DFT results

Within PBEsol at r2SCAN's lattice, N_O–Mg_Si in quartz (O₂Si) (P3₂21, no. 154) (charge +2, C1 symmetry, local vibrational mode: the only one, mainly a stretch of O-N) (remark: its lab check passed, but had no case like this; may lie within the host's longitudinal optical band) is found to have an ω_harm of 1257 1/cm.

Within PBEsol + defect scattering theory, Cᵢ in trigonal Al₃Pd₂ (P3̄m1, no. 164) (remark: not checked against measurements) is found to have an average residual resistivity per at.% over crystal directions, dilute limit of 30.9 μΩ cm per at.%.

Within HSE06 hybrid DFT, interstitial H near the interface of amorphous HfO2 on amorphous InGaZn4O7 (1.1 Å into the amorphous HfO2 from interface 1, bonded to 1 O at charge +1, bonded to 1 Hf + 1 Zn at charge -1) (remark: one site in one model; one charge is only metastable; its depth differs with its charge; this method missed its lab check; includes rebonding) is found to have a 1D configuration coordinate offset ΔQ, charge states +1/-1 of 11.7 amu^½ Å.

The reaction SiHCl3(g) → SiHCl2* + Cl* (dissociative adsorption; SiHCl2 goes to the Ge atom and Cl to the Si atom) at neighbouring atoms of two dimers in one row (bare Si and bare Ge) on otherwise H-covered Si(001)-2×1 (2.36 nm² cell) was studied in rev-vdW-DF2//r2SCAN+rVV10 (remark: not checked against measurements), where its adsorption energy before reaction, E(adsorbed) − E(separated) equals -0.42 eV and its E(product) − E(separated reactants) equals -2.28 eV.

Within transition-state theory on r2SCAN+rVV10, one N2 molecule in hydrogen-free silicon oxycarbide glass with 9 atomic percent carbon (simulated as Si₄₂C₁₀O₆₄) (at the bottleneck of one simulation cell, within a ring of 7 Si and 7 O, centered 2.31 Å from the nearest atom of the unperturbed glass, shortest contact N···O 2.52 Å) (remark: not checked against measurements; the glass is a bond-switching model; for the intact gas, which may also react with the glass; uncertain by an order of magnitude or more; a real film may be far more permeable) is found to have a base-10 logarithm of the gas permeability of that cell in mol/(m·s·Pa) at 25 °C in the dilute limit of -29.7, a base-10 logarithm of the gas permeability of that cell in mol/(m·s·Pa) at 200 °C in the dilute limit of -24.4, a base-10 logarithm of the gas permeability of that cell in mol/(m·s·Pa) at 400 °C in the dilute limit of -21.7 and a base-10 logarithm of the gas permeability of that cell in mol/(m·s·Pa) at 900 °C in the dilute limit of -18.7.

Within PBEsol on rescaled r2SCAN geometries, cleavage on the (111) plane of C (Fd-3m) (cut between atomic planes 1.54 Å apart) (remark: not checked against measurements; may be of another magnetic state) is found to have a relaxed work of separation W_sep in the 1×1 surface cell (both surfaces combined) of 11.22 J/m², a rigid W_sep (both faces together, unrelaxed) of 12.80 J/m² and a maximum traction under rigid separation (estimated at the r2SCAN peak-traction opening) of 106.2 GPa.

Within ωB97M-V without VV10//ωB97X-D3(BJ), gaseous VOCl3 (name: trichlorooxovanadium) (remark: not checked against measurements) is found to have a rotationally averaged electronic polarisability in the static limit of 12.1 Å³.

Within r2SCAN on r2SCAN+rVV10 geometries, a C atom (bonded to 3 H and B; C-B 1.64 Å) of intact adsorbed BMe3 on Ru(0001)-(2×2) with 0.25 ML of O in hcp sites (at a coverage of 0.99/nm²) is found to have a C Bader charge (ground state) of -0.54 e, an atoms-in-molecules (AIM) charge on C with the core vacancy present and its charge counted of -1.31 e and a change in adsorbate Bader electron population from the ground state to the core-hole state (overestimates electron transfer) of 0.37.

the gas-phase reaction GeH2Et2 → GeH2Et + Et was studied in ωB97M-V//PBE0-D3(BJ), where its bond dissociation enthalpy at 298 K equals 312.0 kJ/mol, its ΔG (298 K, 1 bar) equals 253 kJ/mol, its ΔG (500 K, 1 bar) equals 212 kJ/mol and its ΔG (700 K, 1 bar) equals 171 kJ/mol.

the aqueous cleavage of the Si-N bond of SiF3-NHSiH3 (a cluster model of silicon nitride) by acetic acid (with 3 extra explicit water molecules and 1 M etchant, via an associative route) was studied in r2SCAN-D4/SMD//B3LYP-D4 (remark: this method missed its lab check; in ωB97M-V/SMD it lies below a neighboring minimum, so is no barrier from that side), where its relative free energy of the second transition structure (H transfer) at 25 °C, with the sum of the isolated reactants set to zero equals 3.3 kJ/mol and its free energy of the H-transfer transition state TS3 relative to the isolated reactants at 25 °C equals 4.4 kJ/mol.

Within rev-vdW-DF2//r2SCAN+rVV10, the reaction [C4H8O]H* + HfCl4 → [C4H8O]HfCl3* + HCl at a full inhibitor layer of butanal (bound by butanal + H* → C4H9O*; 3.0 per nm²), less one molecule per cell, on hydroxylated m-ZrO₂(1̄11) surface (4.5 bridging OH/nm²) (1.33 nm² supercell) (remark: not checked against measurements; an unconfirmed saddle) is found to have a saddle-point energy relative to the isolated reactants of -0.23 eV and an energy barrier with respect to the adsorbed state of 2.24 eV.

Within optB88-vdW//rev-vdW-DF2, N₂H₄* + F* → NH₂NH* + HF* on TiN(100) (N/Ti termination) (remark: the same calculation in rev-vdW-DF2 missed its lab check; freeing the products takes more than this barrier; only an estimate, as no saddle converged; a reactant or product has no intact minimum) is found to have an activation energy relative to the separately adsorbed reactants of 1.26 eV.

wurtzite BeO with Mg on 50% of the cation sites (stress-free, one quasi-random Be24Mg24O48 cell, single domain) was studied in r2SCAN+rVV10 (remark: not checked against measurements), where its piezoelectric tensor element e33 equals 2.27 C/m², its piezoelectric tensor element e31 equals -0.64 C/m², its piezoelectric tensor element e15 equals -0.22 C/m² and its e31,f piezoelectric coefficient of a substrate-clamped film equals -2.05 C/m².

Within r2SCAN+rVV10, the reaction Al-O + H2O → Al-OH + H-O of one molecule with one Al-O bond in a-Al₂O₃ (single representative site, originally r(Al–O) = 1.95 Å, 5 O on the target Al, 3 Al on the leaving O, angles to the bond 98°/121°, molecule alongside prior to reaction) (remark: a learned potential made the glass; other bonds change too) is found to have a Bader atomic charge Q of the attacked aluminum centre of 2.50 e, a Bader charge on the leaving O atom of -1.67 e, a Bader charge on the O atom of the molecule of -1.38 e and an AIM charge on the hydrogen atom being transferred of 0.65 e.

the gas-phase reaction CH2CCHCCH → CH2CCCCH + H was studied in a collision-limit estimate on r2SCAN-D4//PBE0-D3(BJ) with Lindemann falloff (remark: not checked against measurements), where its log10 of the upper limit to the rate constant in s⁻¹ at 300 °C in 100 Pa of N₂ equals -11.7.

the gas-phase reaction Sb(tBu)3 → Sb(tBu)2 + tBu was studied in a collision-limit estimate on ωB97M(2)//PBE0-D3(BJ) (remark: not checked against measurements), where its log10 of the upper limit to the high-pressure-limit rate constant (s⁻¹) at 200 °C equals -1.4, its log10 of the upper limit to the high-pressure-limit rate constant (s⁻¹) at 300 °C equals 2.5 and its log10 of the upper limit to the high-pressure-limit rate constant (s⁻¹) at 400 °C equals 5.2.

A Cl atom (in Cl3Ge; bonded to Ge, and to Ir of the surface; one of 2 alike) of reacted GeCl4 (split into Cl3Ge (on Ir) and Cl (on Ir)) on clean Ir(111) (at a coverage of 0.98/nm²) was studied in PBEsol ΔSCF on r2SCAN+rVV10 geometries (remark: its lab check passed, but had no case like this; other products may be lower), where its Cl 2p3/2 core-electron binding energy (CEBE) from E_F on a scale anchored to one measured line equals 198.60 eV.

(cyclopentadienyl)tris(dimethylamido)hafnium adsorbed on a full inhibitor layer of diethyl sulfide (bound by Et2S → C2H5S* + C2H5*; 2.7 per nm²) on clean W(110) (1.48 nm² supercell) was studied in rev-vdW-DF2//r2SCAN+rVV10 (remark: not checked against measurements), where its molecular E_ads, negative for exothermic adsorption equals -0.64 eV.

Within r2SCAN on rescaled PBEsol geometries, a free-standing 1.13 nm thick (111) film of Pt (Fm-3m) (5 atomic layers) (remark: this method missed its lab check on elements' work functions) is found to have a Φ of 5.73 eV.

Within PW6B95-D3(BJ)//ωB97X-D3(BJ), the gas-phase reaction HfI4 + Si(OSiH3)3 → HfI3 + SiI(OSiH3)3 (second reactant: a molecular model of an E′ centre, which is a threefold Si with an unpaired electron; surface modeled: silica) (remark: not checked against measurements; the saddle lies below the separated products; another of the model's groups binds in the highest saddle, which may lie too low; strong spin-orbit coupling is left out) is found to have an activation enthalpy ΔH‡ at 298 K for the doublet pathway from isolated reactants of -31.9 kJ/mol.

gaseous TaMe (name: methyltantalum) was studied in ωB97M-V//ωB97X-D3(BJ), where its change in cation energy upon geometry optimization from the neutral structure equals -0.02 eV and its anion relaxation energy (E_relaxed − E_neutral geometry) equals -0.05 eV.

Within RPBE//rev-vdW-DF2, the bond-breaking step that turns adsorbed C₂H₅ into adsorbed C₂H₄ plus hydrogen adatom on Ni/Si-terminated NiSi(111) is found to have an activation energy from the adsorbed reactant of 1.66 eV.

Within RPBE//r2SCAN+rVV10, the etch step (*Si)GeF3 + F2(g) → *SiF + GeF4(g) (F2 breaking the last Ge-Si back bond) on Si(111) with one H bonded to every outermost Si atom (1.15 nm² surface cell) (remark: not checked against measurements) is found to have a reaction energy from the separated reactants to the separated products of -6.09 eV.

The reaction MoCl5 → MoCl4* + Cl* at a full inhibitor layer of butylphosphonic acid (bound by BuPO3H2 + OH* → PC4H10O3* + H2O; 3.4 per nm²) on amorphous TiO2 with 4.1 OH per nm² (1.46 nm² cell) was studied in HSE06-D3(BJ)//r2SCAN+rVV10 (remark: not checked against measurements; a product has no bond to the surface, and might desorb; a surface atom is drawn up, over an unknown barrier; one patch of a glass that a learned potential made), where its ΔE_r for forming the adsorbed products from the non-interacting reactants equals -1.22 eV.